First-principles data

Task: estimate the PBEsol on HSE06 geometries result for the Fe-vacancy pair (Fe_{Ga}–V_{N}) in hexagonal gallium nitride (charge +1, spin 5/2, about Cs symmetry, nucleus: Ga with 4 N at 1.94 to 1.97 Å, 3.18 Å from the atom with the most spin, mean of 2 alike).
Answer: quadrupole coupling eQVzz/h of ⁶⁹Ga 7.93 MHz and net spin on the atom (in its Voronoi cell) 0.014 electrons

Q: What does r2SCAN on HSE06 geometries give for the N-vacancy pair (N_{O}–V_{O}) in beta-gallium oxide (space group C2/m) (charge +2, spin 1/2, on the O site with 4 Ga at a mean 2.01 Å and the O site with 3 Ga at a mean 1.87 Å, about C1 symmetry, nucleus: Ga with 4 O at 1.85 to 2.08 Å and 1 N at 1.93 Å, 1.93 Å from the atom with the most spin)?
A: The quadrupole coupling eQVzz/h of ⁶⁹Ga is 28.3 MHz and the net spin on the atom (in its Voronoi cell) is -0.005 electrons.